Computed values

1. low-cristobalite SiO₂(101) (single-silanol coverage: 4.9 nm⁻²), band of the umbrella of CH3 bonded to Si (3 modes per cell) at the reacting site before the step O-SiMe3* + AlMe2(OiPr) → O-AlMe(OiPr)* + SiMe4 (earlier: SiMe3(NMe2) binds at O-H and loses NMe2 as HNMe2), slab model with a cell area of 1.6 nm²: rev-vdW-DF2 (remark: not checked against measurements) IR intensity per cell with the field normal to the surface 16 km/mol